Computed values

We ran rev-vdW-DF2 on the elementary step SiH3CH3* → SiH2CH3* + H* on the Co/Si-terminated CoSi(100) surface precovered by 1.3 iPr-amd nm⁻² (1.56 nm² cell, iPr-amd: N,N'-diisopropylacetamidinate) (remark: this method missed its lab check on clean surfaces' barriers) and found that its reverse activation barrier from the separately adsorbed products is 0.63 eV and its energy of the transition state relative to the gas-phase reactant is -0.94 eV.
We ran RPBE//rev-vdW-DF2 on the elementary step HCOOH* → HCO* + OH* on Ru(10-15) at an O precoverage of 8.9 nm⁻² (simulation cell of 1.35 nm² in the surface plane) (remark: the layer rearranges into a higher form than its reference, and a lower one may exist; the barrier may be too high, as the path starts above the reactants' lowest state; the search may have missed a lower arrangement of the layer) and found that its reverse activation barrier from the separately adsorbed products is 1.20 eV.
We ran optB88-vdW//rev-vdW-DF2 on the splitting of surface-bound MoCl5 into adsorbed MoCl4 and one chlorine adatom on the silicon-terminated (112) face of tetragonal MoSi2 precovered with 19.4 molybdenum atoms per square nanometer (simulation cell of 1.24 nm² in the surface plane) (remark: the same calculation in rev-vdW-DF2 missed its lab check on clean surfaces' barriers; an adsorbed state may be short-lived; it may split as it lands; the surface itself rearranges; the layer rearranges into a lower form than its reference; the saddle has no imaginary mode on a rigid slab; further bonds break past the saddle) and found that its reverse activation barrier from the separately adsorbed products is 1.96 eV.
When the reaction Si2H6* + Br* → SiH3SiH2* + HBr* on Si-terminated Mo3Si(110) precovered with 7.4 Br per nm² (1.35 nm² cell) is calculated with optB88-vdW//rev-vdW-DF2 (remark: the same calculation in rev-vdW-DF2 missed its lab check on clean surfaces' barriers; the layer rearranges into a higher form than its reference, and a lower one may exist; an adsorbed state may be short-lived; the barrier may be too low, as DFT didn't follow the whole path), the reverse activation barrier from the separately adsorbed products is 1.09 eV.
We ran optB88-vdW//rev-vdW-DF2 on the reaction Ir(MeCp)(cod)* → Ir(cyclo[CCH2CH2CHCHCH2CH2CH])(MeCp)* + H* on Ir(111) precovered with 5.0 O per nm² (1.61 nm² cell, cod: 1,5-cyclooctadiene) (remark: the same calculation in rev-vdW-DF2 missed its lab check on clean surfaces' barriers; an adsorbate's ring lies on the surface, and has nearly left its metal) and found that its reverse activation barrier from the separately adsorbed products is 2.47 eV.